Calculated properties

Boltzmann equation in r2SCAN, with Mg's mass set to 112.4 gives MgCd$_4$O$_5$ in #82 (temperature: 300, mass of: Mg, mass: 112.4) a relative coherence contribution to the lattice thermal conductivity at room temperature (BTE, r2SCAN, one element's mass changed) of 1.71 %, a four-phonon scattering fraction for heat-carrying modes at room temperature from the Boltzmann transport equation with r2SCAN and an altered atomic mass for one element of 13.4 %, a phonon mean free path at 50% cumulative lattice thermal conductivity at room temperature (BTE, r2SCAN, one element's mass changed) of 63.8 nm, a r2SCAN phonon thermal conductivity in the a direction at room temperature from Boltzmann transport theory with one element's mass artificially altered of 10.44 W m⁻¹ K⁻¹, a κ$_L$ along b at room temperature (r2SCAN, phonon BTE, modified mass for one element) of 10.44 W m⁻¹ K⁻¹ and a c-axis lattice thermal conductivity at room temperature from the Boltzmann transport equation in r2SCAN with the atomic mass of one element altered of 8.78 W m⁻¹ K⁻¹.
Boltzmann equation in r2SCAN, with Hf's mass set to 47.9 gives In$_2$HfO$_5$ in #62 (temperature: 300, mass of: Hf, mass: 47.9) a relative coherence contribution to the lattice thermal conductivity at room temperature (BTE, r2SCAN, one element's mass changed) of 29.46 %, a four-phonon scattering fraction for heat-carrying modes at room temperature from the Boltzmann transport equation with r2SCAN and an altered atomic mass for one element of 9.9 %, a phonon mean free path at 50% cumulative lattice thermal conductivity at room temperature (BTE, r2SCAN, one element's mass changed) of 15.5 nm, a r2SCAN phonon thermal conductivity in the a direction at room temperature from Boltzmann transport theory with one element's mass artificially altered of 2.92 W m⁻¹ K⁻¹, a κ$_L$ along b at room temperature (r2SCAN, phonon BTE, modified mass for one element) of 2.87 W m⁻¹ K⁻¹ and a c-axis lattice thermal conductivity at room temperature from the Boltzmann transport equation in r2SCAN with the atomic mass of one element altered of 2.21 W m⁻¹ K⁻¹.